First-principles data

[DFT (PBE)] InScNP (P3m1): calculated E_gap = 0.79 eV
[PBE+D3] Rb6BiAs (P4/mmm), at 6 GPa: calculated E_gap = 1.04 eV